DFT results

optB88-vdW run on ordered GaAs₀.₅Sb₀.₅ [No. 156], neutral gallium self-interstitial (Gaᵢ), pure-element reservoirs, 36-atom supercell (remark: doubtful: it includes the strain energy of another functional's geometry) finished: E_form = 1.8 eV
PBEsol run on BaPtSb [No. 187], neutral antimony self-interstitial (Sbᵢ), pure-element reservoirs, 24-atom supercell finished: E_form = 1.4 eV